{"compound": "Be2Ge2AsP3", "space_group": "C2, monoclinic", "system": "V_Be defect", "method": "r2SCAN with HSE06 band edges", "transition level above valence band (-1/-2) [eV]": 0.67, "transition level below conduction band (-1/-2) [eV]": 0.82}
{"compound": "BaW2TeO9", "space_group": "P21, monoclinic", "system": "F_O defect, Wyckoff position 2a (0.01, 0.14, 0.7)", "method": "r2SCAN with HSE06 band edges", "zero phonon line (hole capture at charge 0) [eV]": 3.57, "relaxation energy (hole capture at charge 0) [eV]": 0.97, "mean phonon energy (hole capture at charge 0) [meV]": 77, "lower bound on the Huang Rhys factor (hole capture at charge 0)": 12.7, "classical barrier to nonradiative capture (hole capture at charge 0) [eV]": 1.73, "emission peak if radiative (hole capture at charge 0) [eV]": 2.60}